Formula; Functional; Energy of formation relative to the atom in the silicon crystal [eV]; ΔE of the hop [eV]; Migration barrier [eV]
Si hopping via Si(III)–O–Si(IV) at the boundary between Si(110) and SiO2 strained by -0.1% (structure A, crossing 1 with a 125° Si–O–Si angle); HSE06 (VASP, on a learned potential's structure); 3.26; 0.203; 0.293